DFT results

At the HSE level, Al at the Ga position ($\mathrm{Al_{Ga}}$) in In$_2$GaAs$_3$ (P2$_1$) (1/4 substitution) shows a theoretical largest energy gap near the Fermi level of 0.764 eV and a theoretical occupied-unoccupied gap of 0.764 eV.
According to HSE, the (11-20) surface of Ti2RhC (R-3m) (4.4 Å film) (remark: doubtful: it includes the strain energy of another functional's geometry) has a γ$_{surf}$ of 2.68 J/m2.
According to MACE-MPA-0 (machine-learned potential), Mg2SeTe (R-3m) (remark: without LO-TO splitting) has a top zone-centre optical mode of 278 cm⁻¹.
According to MACE-MPA-0 (machine-learned potential), rubidium copper trichloride (I4/mmm) (remark: without LO-TO splitting) has a top zone-centre optical mode of 329 cm⁻¹.
At the GGA-PBEsol level, a 2D sheet of Hf$_2$S$_2$TeSe (remark: doubtful: the reference from which the result counts may be unsound) shows a mixing enthalpy ΔH$_{mix}$ with respect to HfSTe and HfSSe in the same 2D structure of 2.099 meV/atom.
At the GGA-PBEsol level, InAl$_4$PAs$_4$ (R3m) shows a theoretical largest energy gap near the Fermi level of 0.777 eV and a theoretical occupied-unoccupied gap of 0.777 eV.
According to r2SCAN+SOC, Sb substituting for Si in Zr3GeSi (C2/m) (1 in 6) has a density of states N(E) averaged over approximately E$_F$ ± 0.4 eV of 0.665 states/eV per atom.
According to GGA-PBEsol, Ge at the Ga position ($\mathrm{Ge_{Ga}}$) (4-fold site) in Ca$_2$Ag$_4$ZnGa$_3$ (C222) (1/9 substitution) has a density of states N(E) averaged over approximately E$_F$ ± 0.4 eV of 0.457 states/eV per atom.
At the rev-vdW-DF2 level, the (11-20) surface of TiAuAl (P-6m2) (6.5 Å film) (remark: doubtful: it includes the strain energy of another functional's geometry) shows a γ$_{surf}$ of 1.85 J/m2.
At the HSE level, Sn at the Ta position ($\mathrm{Sn_{Ta}}$) in TaNbNi$_2$Al$_4$ (Cm) (1/4 substitution) shows an energy of substitution of 0.24 eV.
At the BEEF-vdW level, Hg at the Ga position ($\mathrm{Hg_{Ga}}$) in MnFeNiGa (F-43m) (1/8 substitution) (remark: doubtful) shows a density of states N(E) averaged over approximately E$_F$ ± 0.4 eV of 0.818 states/eV per atom, a spin polarization around the Fermi energy of 43.43 % and a total spin moment per cell of 31.76 μB.
According to r2SCAN+rVV10, Ba at the Y position ($\mathrm{Ba_{Y}}$) in perovskite YGaO$_3$ (1/8 substitution) has an energy of substitution of 5.48 eV.
At the r²SCAN level, W$_2$Fe$_3$Si (P6$_3$/mmc) (remark: doubtful) shows an average volume per atom of 12.6 Å3/atom.
According to rVV10, Pt$_3$TeSe$_5$ (R3) has a bulk modulus of 53 GPa.
At the GGA-PBEsol level, NaFeH$_3$ (P6$_3$/mmc) shows an average volume per atom of 9.9 Å3/atom.
According to PET-OMat-S (machine-learned potential), Ag at the Ta position ($\mathrm{Ag_{Ta}}$) in TaMoN (P4/nmm) (1/8 substitution) has an energy of substitution of 4.18 eV.
At the PET-OMat-S (machine-learned potential) level, CaCu$_4$SbAs (Cmmm) shows a formation energy from the elements of -0.28 eV atom⁻¹.
At the r²SCAN level, the (100) surface of In4AlPAs4 (I-4m2) (6.3 Å film) shows an electron affinity of 4.56 eV.
At the r²SCAN level, a (010) film of FePd5 (about 11 Å thick, with Pt for the outermost Pd) (remark: doubtful) shows a density of states N(E) averaged over approximately E$_F$ ± 0.2 eV of 0.712 states/eV per atom.
According to r²SCAN, Ni$_3$Sb (I4/mmm) has a density of states N(E) averaged over approximately E$_F$ ± 0.2 eV of 0.517 states/eV per atom.
At the vdW-DF-cx level, the Sc$_5$Ir$_4$In(101) surface (P4/mmm) (d$_{slab}$ = 9.2 Å) (remark: doubtful: it includes the strain energy of another functional's geometry) shows a γ$_{surf}$ of 2.42 J/m2.
According to r²SCAN, a neutral Ti vacancy in TiCuAl (I4mm) (27-atom cell) has an avg. 1NN radial relaxation around the defect (+ outward, − inward) of -0.026 Å and a maximum displacement of a host atom from its unrelaxed position of 0.098 Å.
At the DFT-LDA level, the Ru$_2$Co$_3$Al$_5$(101) surface (P4/mmm) (d$_{slab}$ = 11.3 Å) (remark: doubtful: it includes the strain energy of another functional's geometry) shows a γ$_{surf}$ of 3.08 J/m2.
According to r2SCAN+D3(BJ)-ATM, a neutral missing Ga atom ($\mathrm{v_{Ga}}$) (site 3 of 4) in Ga$_4$B$_3$As$_7$ (Cm) (calculated in a cell of 42 atoms) (remark: doubtful) has a total spin moment per cell of 0.443 μB and a max. atomic spin moment m$_s$ of 0.102 μB.